| Formula | Symmetry | Method | Result |
|---|---|---|---|
| K2YbCuCl6 | Fm-3m | r2SCAN+rVV10 | computed band gap in the semiconducting spin channel 4.06 eV |
| GaTaO4 | C2/m | r2SCAN | 4s orbital population per Ga atom (occupied states) 0.5; Ga 4s-band center vs. VBM (occupied states) -5.62 eV; 4p orbital population per Ga atom (occupied states) 0.7; Ga 4p-band center vs. VBM (occupied states) -3.56 eV; 5d orbital population per Ta atom (occupied states) 2.3; Ta 5d-band center vs. VBM (occupied states) -3.37 eV |
| AlS | P63/mmc | r2SCAN+rVV10 | conduction-band effective mass 0.55 m₀ |
| NaTl3(SeO3)2 | P-3m1 | r2SCAN + SOC | spin-orbit-induced spin splitting in the valence band 0.00 meV; spin-splitting parameter α of the valence band 0.00 eV Å; CB spin splitting 0.00 meV; linear spin-splitting coefficient of the conduction band 0.00 eV Å |
| Rh6IrZn | C2/m | r2SCAN | reflectance (λ = 450 nm) 75 %; reflectance (λ = 550 nm) 78 %; reflectance (λ = 633 nm) 81 %; reflectance (λ = 650 nm) 81 % |
| TaCo4Ir | F-43m | r2SCAN | Ta 5d projected DOS at the Fermi level (states/eV per Ta atom) 0.54; Co 3d projected DOS at the Fermi level (states/eV per Co atom) 0.98; Ir 5d projected DOS at the Fermi level (states/eV per Ir atom) 0.38 |
| Ca2Ir2B | Immm | r2SCAN | position of the reflectivity dip 740 nm; reflectivity at the dip 40 % |
| MnPt5Zn4 | P4/mmm | r2SCAN | incompressibility 194 GPa |
| YZrRuIr | P4mm | r2SCAN | Im ε_inter at ħω = 0.5 eV 99; Im ε_inter at ħω = 0.75 eV 57; Im ε_inter at ħω = 1 eV 45; Im ε_inter at ħω = 1.25 eV 37; Im ε_inter at ħω = 1.5 eV 26; Im ε_inter at ħω = 2 eV 15 |
| Pt6ZnGa | P4/mmm | r2SCAN | unscreened free-carrier plasma energy ħω_p 5.53 eV; minimum Drude plasma frequency over polarization directions 5.43 eV; lowest bulk plasmon energy 21.18 eV; solar energy absorption of an opaque layer 37 %; daylight transmission at 10 nm thickness 12 %; bandwidth of hyperbolic dispersion 0.00 eV |
| C12H24MnN10O10 | P-1 | r2SCAN+rVV10 shifted to the HSE06 gap | photon energy at which the direct absorption coefficient reaches 1 μm⁻¹ 5.48 eV; computed absorption onset energy minus bandgap 1.66 eV; photon energy at which the direct absorption coefficient reaches 10 μm⁻¹ 5.51 eV; direct contribution to the absorption coefficient at 589 nm 0.00 per μm; photovoltaic efficiency limit of a 0.5 μm film from direct optical transitions 0.0 % |
| La2Pt6Si | C2/m | r2SCAN | ρ × λ (worst axis) 24.8 ×10⁻¹⁶ Ω m² |